Calculated properties

Task: estimate the PBEsol result for zinc-blende MgTe (-2% biaxial strain in the (111) plane).
Answer: strain energy Es 5.234 meV per atom and average in-plane stress (tensile positive) -1.271 GPa